Computed values

tetragonal MgNaSb (P4/nmm), uniaxial strain ∥ [110]: +2% by LDA → reciprocal of the direction-averaged inverse hole effective mass 0.388 m_e, energy relative to the unstrained structure 0.924 meV atom⁻¹, uniaxial stress σ (positive in tension) 0.658 GPa
CsCl-type CsBr (Pm-3m), -1.6% biaxial strain in the (110) plane by HSE06 (remark: doubtful) → reciprocal of the direction-averaged inverse hole effective mass 1.268 m_e
tetragonal LiNaO4W (I-4), constrained to the NaLiCrO4 lattice by HSE06 (remark: doubtful) → reciprocal of the direction-averaged inverse hole effective mass 5.464 m_e
orthorhombic aluminum tetraoxycarbide (Cmc21) by r2SCAN (remark: doubtful) → reciprocal of the direction-averaged inverse hole effective mass 5.219 m_e
Zn3Cd3SSe5 (P3m1) by PBEsol → reciprocal of the direction-averaged inverse hole effective mass 0.247 m_e
orthorhombic Cs2O2Pd (Immm) by PBEsol → reciprocal of the direction-averaged inverse hole effective mass 1.317 m_e, VRH shear modulus G 24.87 GPa, Young's modulus (Voigt–Reuss–Hill average) 65.30 GPa, Poisson's ratio (Hill) 0.313, longitudinal wave velocity of the polycrystalline aggregate 3.653 km/s
ilmenite-type LN, uniaxial strain ∥ [1-100]: +2.25% by mBEEF (remark: doubtful) → reciprocal of the direction-averaged inverse hole effective mass 1.930 m_e
Hg3SbI3 (Pm) by mBJ → reciprocal of the direction-averaged inverse hole effective mass 0.153 m_e
monoclinic ordered Al0.5Ga0.5Te (Cm), biaxially strained by +3% in the (001) plane, cell otherwise fixed by TM → reciprocal of the direction-averaged inverse hole effective mass 0.362 m_e
3R-copper indium oxide, +1.5% shear deformation between [1-100] and [11-20] by r²SCAN+D3(BJ)+SOC (remark: doubtful) → reciprocal of the direction-averaged inverse hole effective mass 3.010 m_e
orthorhombic sodium aurate (Cmcm), uniaxial strain ∥ [010]: +3% by r2SCAN (remark: doubtful) → reciprocal of the direction-averaged inverse hole effective mass 2.112 m_e
cubic KN2Ta (Fd-3m) by mBEEF (remark: doubtful) → reciprocal of the direction-averaged inverse hole effective mass 0.545 m_e
Ag2CdSiSe2Te2 (Pm) by r2SCAN (remark: doubtful) → reciprocal of the direction-averaged inverse hole effective mass 0.688 m_e
trigonal ordered Pb2SnS0.5Te2.5 (P3m1) by PBEsol (remark: doubtful: the gap is so narrow that the bands may be inverted) → reciprocal of the direction-averaged inverse hole effective mass 0.075 m_e
cubic strontium titanium oxide, +3% shear deformation between [001] and [110] by LAK → reciprocal of the direction-averaged inverse hole effective mass 1.211 m_e, median energy of optical excitations 6.426 eV, energy relative to the unstrained structure 4.196 meV atom⁻¹, tangential stress 3.655 GPa
monoclinic C12H32N2O9 (C2) by optB88-vdW (remark: doubtful) → reciprocal of the direction-averaged inverse hole effective mass 7.569 m_e